Computed values

PBE+D2 gives rhombohedral FeCuC2O6 in R-3, No. 148 (under biaxial strain of -2.25% in the (0001) plane, other dimensions fixed) a largest local magnetic moment (spin contribution) of 3.656 μ_B.
rev-vdW-DF2 gives rhombohedral NbZr7C4 in R3m, No. 160 (fixed Ti7NbC4 cell) an average DOS within approximately ±0.4 eV of the Fermi level of 0.505 states/eV per atom.
GFN1-xTB (tight binding) gives orthorhombic Al6NP5 in C222, No. 21 a volume of 19.9 Å3/atom.
PBE predicts that wolframite-type nickel tungsten oxide (AFM, alternating (001) planes) has a total magnetic moment per atom of 0.00 Bohr magnetons per atom.
rSCAN predicts that orthorhombic Ge2SiC in Pmm2, No. 25 (at 7.5 GPa) has an average DOS within approximately ±0.4 eV of the Fermi level of 0.114 states/eV per atom.
vdW-DF-C09 gives Pb3AsPO8 in R3m (at 4 GPa) (remark: doubtful) a hole conductivity effective mass (directional harmonic mean) of 1.566 mₑ.
r2SCAN+rVV10 predicts that W6Mo in Fmmm has a calculated energy gap of 0.00 eV.
LDA predicts that rhombohedral CdCTe2 in R3m, No. 160 (remark: doubtful: it includes the strain energy of another functional's geometry) has a ΔH_f of 0.83 eV/atom.